Within DFT-PBEsol, Mg₂Fe₂Ge₂N (C2/m, #12) (under biaxial strain of +0.5% in the (010) plane) is found to have a calculated band gap of 0.00 eV.